First-principles data

Si(110) with an on-top H monolayer (one per top Si) plus an additional 0.8 HCl per nm², recoil ejection of H from the surface, H recoil perpendicular to and away from the surface, outermost site, 1 H–Si surface bond, cell area 1.25 nm², 0 K; r2SCAN; length of its H-Si bond to the surface (before the kick): 1.49 Å; Bader charge of the kicked H (before the kick): -0.61 e
ordered Mg₀.₅Zn₀.₅Se in P4̄m2, Hf on the Zn site, atomically ordered alloy; DD-RSH-CAM; highest stable charge: 2 e; lowest stable charge: -1 e
tetragonal (P42/nmc) HfO2 with Al on 9.38% of the cation sites and V on 9.38% of the cation sites, stress-free, one quasi-random Hf26Al3V3O64 cell; LDA (remark: the same calculation in r2SCAN+rVV10 missed its lab check; the tetragonal cell is distorted, and is tetragonal only on average); mean static permittivity (at fixed strain): 27.9; lowest principal static permittivity (at fixed strain): 18.7; middle principal static permittivity (at fixed strain): 26.8; highest principal static permittivity (at fixed strain): 38.1
gallium zinc oxide (amorphous, 1 Ga per 1 Zn), H atom (neighbours Zn at 1.58 Å (which has 3 O), Zn at 1.78 Å (4 O); nearest O at 2.64 and 2.94 Å) at an O vacancy holding one H (charge +1; as H on metal; the missing O was bonded to 1 Ga and 2 Zn; nearest metals Zn at 1.6 Å, Zn at 1.9 Å, Ga at 2.8 Å, Ga at 3.2 Å and Ga at 3.4 Å); LAK on r2SCAN geometries (remark: such values missed their lab check, which had only other elements; a learned potential made the glass; includes a lasting rearrangement of the glass); quadrupole coupling C_Q of ²H: 0.062 MHz; field-gradient asymmetry η: 0.52
amorphous indium gallium zinc oxide with an atomic ratio of In:Ga:Zn = 5:1:6, O atom (bonded to 2 In and 2 Zn; to 1 In and 2 Zn without the defect; 2.57 Å from the defect) at interstitial H (charge -1; as H on metal; nearest metals Zn at 1.7 Å, In at 1.9 Å, Zn at 2.2 Å, Zn at 3.3 Å and In at 3.5 Å); r2SCAN (remark: not checked against measurements; a learned potential made the glass; usually not the lowest form at this charge; without the cell's charged background, about 0.2 eV higher per unit of positive charge; with the core hole its sign may differ); initial-state O 1s binding-energy shift (relative to its element's mean in the defect-free film): -0.24 eV; initial-state O 1s binding-energy shift (relative to the same atom without the defect): 0.17 eV
low quartz SiO₂(0001) with 9.7 F per square nanometre, etch step (*O)SiF3 + Cl2(g) → *OCl + SiClF3(g) (Cl2 breaking the last Si-O back bond; once the site has reacted with 1 HF), A = 1.44 nm² per surface cell; ωB97M-V//r2SCAN+rVV10 with a CCSD(T) cluster correction (remark: not checked against measurements); adsorption energy before reaction (negative if bound): -0.23 eV; reaction energy (from the separated reactants to the separated products): 1.58 eV; reaction energy (from the separated reactants to the adsorbed products, before desorption): 1.36 eV; desorption energy of the gaseous product: 0.22 eV
cleavage of Al(CH₃)₂Cl* into Al(CH₃)₂* and Cl* on CoAl(110) with Al/Co termination and 6.6 preadsorbed Cl per nm², lateral cell area: 0.91 nm²; harmonic transition-state theory on RPBE//rev-vdW-DF2 (remark: an adsorbed state may be short-lived; the program warned about an electronic state; the layer rearranges into a higher form than its reference, and a lower one may exist; no saddle, and the path may rise further; may be too fast, as any rise to the separated fragments isn't counted; the reactant is unbound in this method, so this means little); log10 of the forward rate constant in s⁻¹ (200 °C): 7.5; log10 of the forward rate constant in s⁻¹ (300 °C): 8.4; log10 of the forward rate constant in s⁻¹ (400 °C): 9.0
clean β-Si₃N₄(0001) surface, C atom (bonded to 2 H, N and C; C-N 1.50 Å, C-C 1.52 Å) of intact adsorbed Hf(NEtMe)4, at a coverage of 0.67/nm²; HSE06 ΔSCF on r2SCAN+rVV10 geometries (remark: not checked against measurements; the surface is metastable, as it has a lower form; partly dissociated, with a bond stretched by over 18%); core-level C 1s binding-energy shift (relative to C bonded to 2 H, N and C in gaseous Hf(NEtMe)4): -0.20 eV
gas-phase dissociation SbCl3(PMe3) → SbCl3 + PMe3; ωB97M-V//ωB97X-D3(BJ) (remark: not checked against measurements); bond dissociation energy at 0 K: 0.56 eV
clean (110) surface of tungsten, band of the C-H stretch of CH bonded to two C and W (the highest in wavenumber of 3 such; 2 modes per cell) at the reacting site after the step aniline → NHPh* + H* (aniline dissociates at a bond to H), A_cell = 1.1 nm²; r2SCAN+rVV10 (remark: the product may have lower forms); mean length of the stretching bonds: 1.085 Å; Cartesian force constant between the bond's two atoms (along the bond): 32.5 eV/Å²
bimolecular gas-phase abstraction step H + Ta(CH₃O)₅ → Ta(CH₃O)₄(HCHO) + H₂; ωB97X-D3(BJ); reaction entropy at 298 K and 1 bar: 23.6 J/(mol K); zero-point contribution to the reaction enthalpy: -11.7 kJ/mol
reactant complex of the gas-phase protolysis Al(CH3CH(CH3)O)(CH3)2 + N2H4 → Al(CH3CH(CH3)O)(NH2NH)(CH3) + CH4, multiplicity: singlet; PW6B95-D3(BJ)//ωB97X-D3(BJ) (remark: not checked against measurements); enthalpy at 298 K relative to the separated reactants: -105.7 kJ/mol
amorphous In-Zn oxide (In:Zn = 1:5), O atom (bonded to 4 Zn; 3.84 Å from the defect) at interstitial H (charge -1; as a hydroxyl; nearest metals Zn at 2.5 Å, Zn at 2.5 Å, Zn at 2.6 Å, Zn at 2.7 Å and In at 2.9 Å); HSE06 on r2SCAN geometries (remark: such values missed their lab check; a learned potential made the glass; it may ionize in a larger cell; metals trap two of the electrons, and in HSE06 such forms are almost never as stable as charge +1; includes a lasting rearrangement of the glass); quadrupole coupling C_Q of ¹⁷O: 3.06 MHz
rutile SnO₂, O interstitial, total magnetic moment 1 μB for q = +1 and 0 μB for q = 0; DD-r2SCAN (remark: the carrier changes its orbital on the way; from an extrapolated curve; such barriers missed their lab check, and real ones can be far lower); classical capture barrier from the configuration-coordinate curves (hole capture at charge 0): 0.00 eV
IrO₂ in P4₂/mnm, Zr diffusing by the vacancy mechanism, replacing iridium, with an iridium-site vacancy as its partner; RPBE on r2SCAN geometries (remark: not checked against measurements; a structure wasn't relaxed in its final electronic state; activation energies built on it missed their lab check); migration barrier (along [001]): 4.11 eV; upper bound on the migration barrier (in all three dimensions): 4.11 eV; top of the highest hop in which the guest moves (above the lowest guest-vacancy pair): 2.27 eV
overall reaction ZrCl₄(g) + 6 SiHCl₃(g) = ZrSi₂(s) + 4 SiCl₄(g) + 6 HCl(g); RPBE//rev-vdW-DF2 (remark: this method missed its lab check, putting depositions too far uphill); electronic reaction energy: 5.45 eV; reaction free energy with each gas at 1 bar (200 °C): 4.00 eV; reaction free energy with each gas at 1 bar (300 °C): 3.71 eV; reaction free energy with each gas at 1 bar (400 °C): 3.43 eV